Relaxed structures from a DFT study of an ordered monolayer of the carboxylic acid C12H24O2 (R-COOH → RCOO* + ½ H2, R = undecyl) on bare RuAl(110)

They can include metastable forms, forms that only their symmetry keeps from distorting, and reference structures, such as a clean host or a free molecule. Many lattices were held, and may come from another functional. Learned potentials proposed many of the starting structures, and made any amorphous part.

A slab (12 Al, 24 C, 46 H, 4 O and 12 Ru atoms), relaxed in rev-vdW-DF2 with the first 12 atoms held:
98
Lattice="8.9303 0 0 0 4.2098 0 0 0 42" pbc="T T F"
Al 1.488 0 1
Al 4.465 0 1
Al 7.442 0 1
Ru 0 2.105 1
Ru 2.977 2.105 1
Ru 5.954 2.105 1
Ru 0 0 3.105
Ru 2.977 0 3.105
Ru 5.954 0 3.105
Al 1.488 2.105 3.105
Al 4.465 2.105 3.105
Al 7.442 2.105 3.105
Ru 2.985 2.101 5.192
Ru 8.896 2.1 5.244
Al 1.501 4.207 5.199
Al 4.457 4.207 5.188
Al 7.44 4.206 5.217
Ru 5.982 2.107 5.253
Al 1.512 2.097 7.211
Ru 5.921 0.001 7.311
Al 4.44 2.111 7.262
Ru 0.076 4.2 7.322
Ru 2.948 4.208 7.394
Al 7.452 2.109 7.555
O 5.824 0.305 9.416
O 7.284 2.027 9.431
O 0.364 4.124 9.416
O 2.641 4.124 9.484
C 6.444 1.247 10.004
C 1.484 4.087 10.029
C 6.068 1.544 11.436
H 5.166 2.186 11.361
C 1.408 3.967 11.535
H 7.441 3.179 11.716
H 0.475 0.252 11.847
H 1.261 2.894 11.769
H 5.739 0.609 11.919
H 2.892 1.295 11.885
C 7.141 2.262 12.25
H 3.48 3.872 12.186
C 2.599 0.318 12.312
H 8.049 1.633 12.296
H 5.782 3.236 13.625
C 6.674 2.58 13.669
C 2.242 0.483 13.79
H 1.34 1.122 13.863
H 8.081 4.181 14.071
H 6.332 1.649 14.161
H 3.695 2.036 14.194
H 1.943 3.714 14.213
C 7.742 3.239 14.542
H 8.636 2.584 14.583
H 4.218 0.419 14.684
C 3.34 1.095 14.657
H 6.375 4.189 15.922
H 1.975 2.042 16.035
C 7.258 3.521 15.964
C 2.859 1.374 16.081
H 8.687 0.876 16.422
H 6.898 2.579 16.419
H 2.496 0.432 16.535
H 4.285 2.939 16.541
H 0.263 3.472 16.933
C 8.316 4.146 16.874
C 3.909 2.002 16.996
H 4.785 1.328 17.07
H 6.923 0.895 18.222
C 7.795 0.214 18.285
H 2.497 2.97 18.315
C 3.372 2.294 18.397
H 7.409 3.483 18.721
H 2.985 1.358 18.843
H 0.3 1.756 18.791
H 4.786 3.856 18.901
C 8.835 0.818 19.227
H 0.771 0.131 19.303
C 4.398 2.918 19.343
H 5.271 2.241 19.431
H 7.422 1.786 20.548
C 8.287 1.097 20.627
H 2.966 3.886 20.642
C 3.834 3.203 20.734
H 7.886 0.159 21.057
H 0.79 2.626 21.15
H 3.434 2.267 21.167
H 5.256 0.534 21.261
C 0.385 1.694 21.586
H 1.245 1.002 21.672
C 4.849 3.813 21.7
H 5.71 3.125 21.801
H 7.896 2.677 22.92
H 3.407 0.591 23.007
C 8.747 1.978 22.976
C 4.261 4.106 23.08
H 8.384 1.052 23.453
H 0.573 2.425 23.64
H 3.895 3.182 23.558
H 5.005 0.352 23.752

A slab (12 Al, 24 C, 46 H, 4 O and 12 Ru atoms), relaxed in rev-vdW-DF2 with the first 12 atoms held:
98
Lattice="-5.9535 4.2098 0 -2.9768 -4.2098 0 0 0 42" pbc="T T F"
Ru -2.977 -2.105 1
Al -7.442 0 1
Al -4.465 0 1
Al -1.488 0 1
Ru -5.954 2.105 1
Ru -2.977 2.105 1
Al -4.465 -2.105 3.105
Al -1.488 -2.105 3.105
Ru -5.954 0 3.105
Ru -2.977 0 3.105
Ru 0 0 3.105
Al -4.465 2.105 3.105
Al -7.506 0.057 5.126
Ru -3.017 -2.08 5.227
Al -4.422 0.049 5.156
Al -1.46 0.01 5.214
Ru -5.925 2.112 5.221
Ru -5.94 -2.052 5.365
Ru -6.037 -0.166 7.111
Al -7.421 2.124 7.239
Ru -2.972 -0.036 7.297
Ru -8.839 0.01 7.358
Al -4.605 1.924 7.572
Al -4.432 -2.175 7.654
O -2.959 -0.206 9.417
O -4.879 2.013 9.446
O -4.585 -1.772 9.498
O -8.609 -0.066 9.501
C -3.814 -0.898 10.047
C -5.172 3.11 10.065
C -4.025 -0.644 11.517
C -4.901 3.105 11.549
H -4.896 0.042 11.558
H -2.474 0.834 11.699
H -7.168 0.93 11.681
H -3.944 2.569 11.677
H -4.354 -1.586 11.985
H -5.666 2.459 12.02
H -2.871 -3.492 12.254
H -2.024 -0.754 12.326
C -2.856 -0.027 12.274
C -7.825 0.249 12.252
H -6.305 -0.41 13.639
H -4.099 1.129 13.616
C -7.305 0.067 13.681
C -3.281 0.385 13.685
H -4.675 -2.392 14.034
H -6.572 2.08 14.002
H -7.955 -0.658 14.21
H -3.719 -0.489 14.205
C -7.209 1.338 14.521
H -2.254 -2.405 14.614
C -2.16 0.955 14.551
H -1.357 0.201 14.662
H -5.636 0.6 15.812
H -3.431 2.164 15.82
C -6.635 1.068 15.914
C -2.641 1.396 15.934
H -4.02 -1.412 16.319
H -5.884 3.059 16.294
H -7.269 0.317 16.426
H -3.125 0.538 16.441
C -4.503 -2.271 16.825
C -6.524 2.309 16.797
H -3.714 -3.041 16.934
H -1.568 -1.43 16.899
H -5.76 -1.059 18.107
H -4.96 1.549 18.09
C -4.978 -1.837 18.211
C -5.958 2.017 18.188
H -3.372 -0.445 18.594
H -8.177 -0.207 18.576
H -6.598 1.266 18.691
H -2.489 1.517 18.715
C -3.848 -1.312 19.094
H -0.898 -0.472 19.146
C -5.856 3.26 19.072
H -3.059 -2.085 19.174
H -5.078 -0.123 20.425
H -4.329 2.502 20.411
C -4.292 -0.9 20.497
C -5.325 2.981 20.478
H -2.695 0.5 20.865
H -7.519 0.744 20.854
H -4.765 -1.764 21.003
H -5.983 2.245 20.981
C -8.205 0.028 21.342
H -3.239 -3.685 21.369
H -2.344 -1.147 21.396
C -3.142 -0.382 21.36
H -6.74 -0.732 22.77
C -7.731 -0.25 22.767
C -3.566 -0.015 22.781
H -4.352 0.758 22.775
H -3.969 -0.894 23.311
H -5.454 3.286 23.291
H -2.719 0.371 23.371
H -7.655 0.677 23.358

A slab (12 Al, 24 C, 46 H, 4 O and 12 Ru atoms), relaxed in rev-vdW-DF2 with the first 12 atoms held:
98
Lattice="8.9303 0 0 0 4.2098 0 0 0 42" pbc="T T F"
Al 1.488 0 1
Al 4.465 0 1
Al 7.442 0 1
Ru 0 2.105 1
Ru 2.977 2.105 1
Ru 5.954 2.105 1
Ru 0 0 3.105
Ru 2.977 0 3.105
Ru 5.954 0 3.105
Al 1.488 2.105 3.105
Al 4.465 2.105 3.105
Al 7.442 2.105 3.105
Ru 2.985 2.102 5.19
Ru 8.896 2.101 5.243
Al 1.501 4.207 5.2
Al 4.457 4.207 5.189
Al 7.44 4.207 5.219
Ru 5.982 2.108 5.251
Al 1.512 2.1 7.21
Ru 5.921 0.002 7.312
Al 4.442 2.113 7.259
Ru 0.078 4.203 7.324
Ru 2.949 4.209 7.394
Al 7.451 2.112 7.547
O 5.824 0.314 9.418
O 7.285 2.035 9.421
O 0.369 4.138 9.421
O 2.646 4.133 9.485
C 6.443 1.261 9.999
C 1.49 4.106 10.032
H 5.171 2.224 11.346
C 6.069 1.576 11.427
C 1.42 4.009 11.54
H 7.445 3.211 11.68
H 0.494 0.309 11.849
H 1.264 2.943 11.793
H 5.737 0.65 11.923
H 2.922 1.327 11.853
C 7.151 2.298 12.224
H 3.493 3.904 12.182
C 2.621 0.362 12.301
H 8.06 1.669 12.26
C 6.709 2.627 13.648
H 5.82 3.289 13.614
C 2.279 0.558 13.779
H 1.387 1.213 13.848
H 8.134 0.01 14
H 3.745 2.106 14.145
H 6.371 1.702 14.154
H 1.97 3.802 14.222
H 8.687 2.625 14.519
C 7.799 3.287 14.491
H 4.27 0.49 14.633
C 3.396 1.169 14.621
H 6.471 0.055 15.889
C 7.352 3.593 15.919
H 2.069 2.134 16.024
C 2.95 1.462 16.054
H 8.797 0.949 16.305
H 7 2.66 16.401
H 2.594 0.526 16.527
H 4.395 3.022 16.452
C 8.437 0.019 16.785
H 0.385 3.553 16.828
C 4.028 2.094 16.931
H 4.903 1.416 16.986
C 7.965 0.326 18.205
H 7.09 1.005 18.158
C 3.54 2.408 18.345
H 2.666 3.087 18.284
H 0.483 1.88 18.621
H 7.596 3.605 18.678
H 3.166 1.48 18.818
H 4.983 3.966 18.768
C 0.108 0.952 19.094
H 0.979 0.269 19.151
C 4.604 3.04 19.241
H 5.475 2.358 19.31
H 7.684 1.959 20.448
C 8.545 1.263 20.507
C 4.096 3.356 20.648
H 3.233 4.047 20.576
H 1.083 2.786 20.941
H 8.152 0.338 20.97
H 5.552 0.68 21.094
H 3.703 2.432 21.112
C 0.687 1.867 21.412
H 1.542 1.167 21.475
H 6.013 3.276 21.64
C 5.155 3.97 21.562
C 0.183 2.183 22.82
H 8.272 2.897 22.791
H 3.778 0.78 22.916
C 4.628 0.077 22.962
H 8.755 1.271 23.327
H 0.975 2.626 23.445
H 4.274 3.374 23.468
H 5.405 0.533 23.596

A slab (8 Al, 12 C, 23 H, 2 O and 8 Ru atoms), relaxed in rev-vdW-DF2 with the first 8 atoms held:
53
Lattice="5.9535 0 0 0 4.2098 0 0 0 42" pbc="T T F"
Al 1.488 0 1
Al 4.465 0 1
Ru 0 2.105 1
Ru 2.977 2.105 1
Ru 0 0 3.105
Ru 2.977 0 3.105
Al 1.488 2.105 3.105
Al 4.465 2.105 3.105
Al 1.483 0.003 5.221
Al 4.472 0.003 5.228
Ru 0.01 2.107 5.212
Ru 2.968 2.107 5.213
Al 4.469 2.101 7.231
Al 1.484 2.101 7.32
Ru 3.01 0.001 7.383
Ru 5.92 0 7.419
O 5.583 4.104 9.519
O 3.308 4.169 9.461
C 4.428 4.037 10.064
H 2.699 2.377 11.364
C 4.367 3.736 11.551
H 5.164 3.003 11.768
H 2.237 4.015 11.802
C 2.993 3.234 11.999
H 4.651 0.447 12.098
H 1.18 1.597 13.201
C 2.944 2.818 13.469
H 3.658 1.991 13.651
H 0.846 3.237 13.774
C 1.541 2.383 13.896
H 3.282 3.655 14.113
H 5.582 0.737 15.027
C 1.453 1.861 15.33
H 2.116 0.982 15.444
C 0.03 1.482 15.744
H 5.329 2.371 15.654
H 1.846 2.628 16.027
H 4.042 4.036 16.842
H 0.571 0.022 17.247
C 5.881 0.918 17.161
H 3.811 1.46 17.475
C 4.451 0.561 17.565
H 0.339 1.655 17.88
H 2.486 3.134 18.625
C 4.328 4.203 18.98
H 4.959 3.298 19.072
H 2.26 0.556 19.259
C 2.886 3.86 19.359
H 4.737 0.723 19.706
C 2.746 3.293 20.77
H 3.362 2.388 20.898
H 1.702 3.023 20.997
H 3.073 4.025 21.527

A slab (8 Al, 12 C, 23 H, 2 O and 8 Ru atoms), relaxed in rev-vdW-DF2 with the first 8 atoms held:
53
Lattice="-2.9768 4.2098 0 -2.9768 -4.2098 0 0 0 42" pbc="T T F"
Ru -2.977 -2.105 1
Al -4.465 0 1
Al -1.488 0 1
Ru -2.977 2.105 1
Al -1.488 -2.105 3.105
Ru -2.977 0 3.105
Ru 0 0 3.105
Al -1.488 2.105 3.105
Ru -2.977 -2.114 5.212
Al -4.454 -0.002 5.225
Al -1.502 -0.003 5.229
Ru -2.979 2.11 5.213
Al -4.462 -2.023 7.277
Al -4.468 2.041 7.29
Ru -2.911 0.004 7.409
Ru -0.065 0 7.363
O -0.33 0.086 9.448
O -2.602 0.14 9.504
C -1.447 0.244 10.048
H -2.39 -2.721 11.324
C -1.396 0.658 11.504
H -1.975 1.6 11.573
C -2.954 -3.349 12.038
H -5.399 -0.109 12.056
H -1.962 -0.08 12.103
H -3.881 2.251 13.185
C -2.92 -2.705 13.423
H -3.433 -1.723 13.383
C -4.472 1.699 13.942
H -3.979 0.711 14.042
H -3.498 -3.315 14.145
H -2.364 3.135 15.008
H -1.899 -0.774 15.164
C -1.42 -1.768 15.274
C -2.967 2.624 15.783
H -2.496 1.631 15.922
H -2.018 -2.304 16.035
H -3.824 -0.123 16.819
H -0.371 0.198 16.943
C -2.884 3.412 17.089
C -4.432 -0.621 17.599
H -3.97 -1.617 17.748
H -3.493 2.91 17.863
H -2.305 0.84 18.614
H -4.799 1.175 18.748
C -4.341 0.177 18.898
C -2.907 0.348 19.4
H -2.454 -0.651 19.546
H -4.947 -0.319 19.68
H -3.273 2.144 20.582
C -2.816 1.147 20.698
H -1.771 1.291 21.016
H -3.349 0.635 21.517

A slab (8 Al, 12 C, 23 H, 2 O and 8 Ru atoms), relaxed in rev-vdW-DF2 with the first 8 atoms held:
53
Lattice="-2.9768 4.2098 0 -2.9768 -4.2098 0 0 0 42" pbc="T T F"
Ru -2.977 -2.105 1
Al -4.465 0 1
Al -1.488 0 1
Ru -2.977 2.105 1
Al -1.488 -2.105 3.105
Ru -2.977 0 3.105
Ru 0 0 3.105
Al -1.488 2.105 3.105
Ru -2.952 -2.114 5.243
Al -4.468 -0.013 5.185
Al -1.48 0.009 5.19
Ru -3.006 2.103 5.232
Ru -2.967 0.072 7.242
Al -4.479 -2.063 7.287
Ru -0.025 -0.005 7.327
Al -1.529 -2.125 7.515
O -2.187 -1.312 9.165
O -0.413 0.064 9.461
C -1.542 -0.382 9.824
H -1.978 2.247 10.622
H -3.307 0.093 10.873
C -2.22 0.144 11.06
C -1.8 1.554 11.467
H -3.689 -2.627 11.658
H -2.022 -0.573 11.882
H -5.327 -0.066 12.344
H -3.66 1.983 12.478
C -2.575 2.022 12.698
C -5.177 -0.786 13.172
H -4.096 -0.754 13.408
H -2.418 1.304 13.528
H -2.742 -2.421 14.091
H -1.101 -0.358 14.162
C -2.996 3.872 14.398
C -2.611 -3.16 14.906
H -4.508 1.063 15.152
H -2.858 3.135 15.213
H -3.103 -0.595 15.853
H -1.515 1.5 15.876
C -3.413 -2.718 16.128
C -3.002 -1.347 16.66
H -3.302 -3.47 16.932
H -1.925 -1.365 16.919
H -4.878 -0.839 17.617
H -3.418 1.219 17.618
C -3.803 -0.891 17.879
C -3.344 0.462 18.422
H -3.725 -1.651 18.679
H -2.27 0.401 18.679
H -5.215 0.985 19.413
C -4.138 0.924 19.642
H -3.811 1.919 19.987
H -4.018 0.221 20.482

A slab (20 Al, 24 C, 46 H, 4 O and 20 Ru atoms), relaxed in rev-vdW-DF2 with the first 20 atoms held:
114
Lattice="2.9768 8.4196 0 -5.9535 4.2098 0 0 0 42" pbc="T T F"
Ru -2.977 2.105 1
Ru 0 2.105 1
Al -4.465 4.21 1
Al -1.488 4.21 1
Al 1.488 4.21 1
Ru -2.977 6.315 1
Ru 0 6.315 1
Al -1.488 8.42 1
Al 1.488 8.42 1
Ru -2.977 10.524 1
Ru 0 0 3.105
Al -1.488 2.105 3.105
Ru -2.977 4.21 3.105
Ru 0 4.21 3.105
Al -4.465 6.315 3.105
Al -1.488 6.315 3.105
Al 1.488 6.315 3.105
Ru -2.977 8.42 3.105
Ru 0 8.42 3.105
Al -1.488 10.524 3.105
Ru -2.955 2.11 5.249
Al -4.476 4.19 5.233
Al -1.499 4.206 5.192
Ru -2.997 6.305 5.209
Ru 0.015 6.32 5.168
Al -4.456 8.417 5.194
Al -1.502 8.428 5.193
Al 1.514 8.417 5.216
Ru -2.977 10.526 5.212
Ru -0.008 2.1 5.253
Ru -0.008 4.276 7.239
Al -1.473 6.349 7.206
Ru -2.959 4.216 7.338
Al -4.493 6.297 7.341
Al 1.474 6.326 7.319
Ru -0.017 8.39 7.266
Ru -3.002 8.459 7.323
Al -1.482 10.508 7.311
Ru -2.984 12.558 7.406
Al -1.48 2.086 7.459
O -3.977 6.819 9.109
O -1.412 2.049 9.348
O -2.748 4.947 9.38
O 0.021 0.314 9.506
C -3.132 6.082 9.785
C -0.617 1.284 10.02
H -1.915 8.518 10.09
H 0.253 3.598 10.879
C -2.538 6.669 11.038
C -2.421 8.199 11.024
H -3.428 8.651 10.994
H -1.552 6.196 11.177
H -1.066 10.65 11.43
C -0.407 1.626 11.473
H -1.367 3.568 11.568
C -0.353 3.148 11.688
H -5.435 5.341 11.806
H -3.16 6.347 11.896
H -1.234 1.183 12.061
H -0.616 8.299 12.209
C -1.643 8.714 12.233
H 0.74 5.529 12.337
C -1.574 10.24 12.326
H -2.602 10.654 12.307
H -3.333 4.27 12.902
C 0.247 3.543 13.036
H -4.679 7.348 13.114
C 0.291 5.059 13.236
H -2.105 8.318 13.161
H -0.743 5.45 13.3
H 0.181 10.325 13.596
C -0.859 10.706 13.596
C -3.816 3.803 13.784
H -4.857 4.182 13.802
H 1.548 7.483 13.761
H -0.323 3.073 13.861
H -2.654 6.253 14.368
H -3.842 9.326 14.402
C 1.074 5.497 14.472
H -1.345 10.241 14.478
C 1.1 7.013 14.66
H 0.061 7.392 14.712
H -2.049 3.887 15.032
C -3.094 4.25 15.056
H -0.669 1.04 15.182
C -3.098 5.766 15.259
H -4.143 6.127 15.31
H 0.637 5.023 15.373
H -1.907 8.214 15.762
H -3.044 11.321 15.849
H -3.562 3.761 15.934
C 1.864 7.471 15.902
C 1.854 8.99 16.078
H 0.806 9.347 16.106
H -1.295 5.872 16.456
C -2.341 6.233 16.503
H 0.054 3.029 16.561
C -2.346 7.754 16.668
H -3.391 8.112 16.711
H 1.424 6.992 16.8
C -0.391 1.06 17.328
H -5.298 4.907 17.309
H -2.783 5.762 17.404
C -0.401 2.583 17.466
H -1.448 2.938 17.483
H -0.536 7.911 17.878
C -1.589 8.238 17.904
H -1.598 9.338 17.979
H -0.855 0.607 18.226
C 0.333 3.086 18.708
H -4.568 6.969 18.708
H 0.324 4.186 18.767
H -2.037 7.836 18.827
H -0.134 2.697 19.628

A slab (20 Al, 24 C, 46 H, 4 O and 20 Ru atoms), relaxed in rev-vdW-DF2 with the first 20 atoms held:
114
Lattice="-8.9303 8.4196 0 -2.9768 -4.2098 0 0 0 42" pbc="T T F"
Ru -2.977 -2.105 1
Al -4.465 0 1
Al -1.488 0 1
Ru -8.93 2.105 1
Ru -5.954 2.105 1
Ru -2.977 2.105 1
Al -10.419 4.21 1
Al -7.442 4.21 1
Al -4.465 4.21 1
Ru -8.93 6.315 1
Al -4.465 -2.105 3.105
Al -1.488 -2.105 3.105
Ru -5.954 0 3.105
Ru -2.977 0 3.105
Ru 0 0 3.105
Al -7.442 2.105 3.105
Al -4.465 2.105 3.105
Ru -8.93 4.21 3.105
Ru -5.954 4.21 3.105
Al -7.442 6.315 3.105
Al -4.465 -0.002 5.144
Ru -3.013 -2.12 5.238
Al -1.477 -0.03 5.211
Ru -8.903 2.111 5.233
Ru -5.963 2.103 5.234
Ru -2.956 2.089 5.223
Al -10.434 4.205 5.227
Al -7.445 4.222 5.21
Al -4.469 4.203 5.173
Ru -8.928 6.305 5.215
Ru -5.911 0.019 7.225
Ru -3.065 0.004 7.241
Al -1.513 -2.114 7.277
Al -4.441 2.157 7.304
Ru -8.9 4.275 7.345
Ru -5.918 4.28 7.272
Al -7.409 6.372 7.307
Ru -0.044 -0.048 7.401
Al -4.5 -2.155 7.514
Al -7.416 2.116 7.454
O -6.744 2.834 9.126
O -4.231 -1.971 9.385
O -2.953 -3.824 9.506
O -8.516 4.195 9.474
C -7.382 3.751 9.815
C -3.458 -2.783 10.03
H -4.731 4.405 10.151
H -1.167 -1.614 10.732
C -6.699 4.287 11.045
H -4.974 2.968 11.148
C -5.189 4.05 11.095
H -6.931 5.365 11.09
C -3.067 -2.406 11.436
H -9.997 5.181 11.404
H -5.534 0.683 11.452
C -10.471 6.166 11.555
H -3.579 -1.465 11.691
H -7.191 3.838 11.931
H -3.42 -3.186 12.134
H -7.757 1.652 12.192
H -8.076 7.287 12.166
C -7.536 0.57 12.277
C -6.025 0.375 12.396
H -5.802 -0.703 12.516
H -3.398 1.254 12.878
C -10.047 6.775 12.891
H -1.529 -0.622 12.976
H -8.15 5.77 13.069
C -8.528 6.808 13.058
H -5.042 4.452 13.22
H -5.666 2.235 13.435
H -9.037 3.674 13.537
C -5.45 1.159 13.574
H -10.494 6.203 13.727
C -3.951 0.973 13.798
H -3.734 -0.099 13.97
H -11.351 4.367 14.3
C -8.04 7.524 14.316
H -4.342 -2.313 14.376
H -5.986 0.867 14.499
H -9.175 2.196 14.493
C -9.495 3.255 14.456
H -3.654 2.864 14.804
H -6.948 4.228 14.855
C -3.439 1.793 14.982
H -8.51 7.074 15.213
C -1.952 1.615 15.274
H -1.737 0.544 15.452
H -9.212 5.06 15.62
C -8.936 3.99 15.672
H -7.153 2.78 15.844
C -7.418 3.854 15.787
H -2.369 -1.703 15.879
H -4.02 1.52 15.885
H -7.799 0.519 16.147
H -4.641 -0.702 16.288
C -4.443 -1.776 16.471
H -9.411 3.601 16.594
C -2.958 -1.977 16.775
H -2.766 -3.053 16.947
H -7.035 5.664 16.913
C -6.808 4.583 16.983
H -5.083 3.299 17.146
C -5.296 4.382 17.086
H -5.04 -2.044 17.365
H -2.65 -0.09 17.825
H -7.289 4.232 17.916
C -2.472 -1.168 17.976
H -1.392 -1.307 18.149
H -7.833 1.97 18.243
H -6.545 0.742 18.301
C -7.638 0.886 18.278
H -3.001 -1.467 18.895
H -5.069 4.716 19.229

A slab (20 Al, 24 C, 46 H, 4 O and 20 Ru atoms), relaxed in rev-vdW-DF2 with the first 20 atoms held:
114
Lattice="-8.9303 8.4196 0 -2.9768 -4.2098 0 0 0 42" pbc="T T F"
Ru -2.977 -2.105 1
Al -4.465 0 1
Al -1.488 0 1
Ru -8.93 2.105 1
Ru -5.954 2.105 1
Ru -2.977 2.105 1
Al -10.419 4.21 1
Al -7.442 4.21 1
Al -4.465 4.21 1
Ru -8.93 6.315 1
Al -4.465 -2.105 3.105
Al -1.488 -2.105 3.105
Ru -5.954 0 3.105
Ru -2.977 0 3.105
Ru 0 0 3.105
Al -7.442 2.105 3.105
Al -4.465 2.105 3.105
Ru -8.93 4.21 3.105
Ru -5.954 4.21 3.105
Al -7.442 6.315 3.105
Al -4.466 -0.001 5.142
Ru -3.014 -2.119 5.237
Al -1.477 -0.029 5.212
Ru -8.903 2.112 5.233
Ru -5.963 2.103 5.234
Ru -2.956 2.089 5.223
Al -10.436 4.205 5.225
Al -7.442 4.222 5.21
Al -4.47 4.203 5.175
Ru -8.928 6.305 5.214
Ru -5.905 0.024 7.225
Ru -3.07 0.005 7.241
Al -1.513 -2.11 7.274
Al -4.439 2.164 7.304
Ru -8.906 4.275 7.341
Ru -5.918 4.282 7.276
Al -7.41 6.369 7.306
Ru -0.04 -0.048 7.401
Al -4.503 -2.161 7.51
Al -7.414 2.117 7.456
O -6.756 2.844 9.131
O -4.23 -1.968 9.377
O -2.943 -3.815 9.503
O -8.541 4.191 9.471
C -7.403 3.757 9.816
C -3.452 -2.774 10.025
H -4.761 4.432 10.151
H -1.175 -1.57 10.725
C -6.728 4.305 11.044
C -5.217 4.08 11.097
H -6.968 5.382 11.082
H -4.995 2.999 11.155
C -3.064 -2.391 11.43
H -5.57 0.736 11.439
H -9.984 5.221 11.386
C -10.469 6.2 11.545
H -3.586 -1.455 11.684
H -7.219 3.857 11.932
H -3.405 -3.174 12.128
H -7.794 1.689 12.185
H -8.083 7.338 12.159
C -7.565 0.609 12.273
C -6.054 0.422 12.385
H -5.824 -0.655 12.499
H -3.427 1.304 12.853
C -10.05 6.804 12.885
H -1.543 -0.597 12.976
C -8.532 6.853 13.049
H -8.143 5.817 13.057
H -5.065 4.491 13.219
H -5.695 2.279 13.43
H -9.05 3.739 13.529
C -5.473 1.202 13.562
H -1.559 -2.197 13.717
C -3.973 1.019 13.775
H -3.752 -0.053 13.942
H -4.363 -2.271 14.339
H -11.368 4.408 14.299
C -8.048 7.567 14.311
C -9.503 3.31 14.445
H -6.003 0.904 14.49
H -9.176 2.253 14.473
H -3.673 2.907 14.787
H -6.96 4.294 14.848
C -3.456 1.835 14.959
C -1.966 1.656 15.24
H -8.514 7.111 15.206
H -1.752 0.585 15.416
H -9.227 5.106 15.625
C -8.945 4.037 15.667
H -2.377 -1.678 15.831
H -7.155 2.835 15.821
C -7.426 3.907 15.777
H -4.03 1.557 15.865
H -7.813 0.593 16.144
H -4.64 -0.662 16.252
C -4.448 -1.738 16.435
H -9.416 3.637 16.586
C -2.963 -1.948 16.73
H -2.776 -3.024 16.902
H -7.056 5.706 16.925
C -6.819 4.627 16.98
H -5.08 3.357 17.124
C -5.305 4.438 17.078
H -5.041 -2.002 17.332
H -2.635 -0.063 17.779
C -2.463 -1.142 17.928
H -7.295 4.259 17.909
H -1.384 -1.29 18.096
H -6.561 0.803 18.301
C -7.655 0.933 18.279
H -7.864 2.015 18.259
H -2.99 -1.437 18.85
H -5.082 4.745 19.225
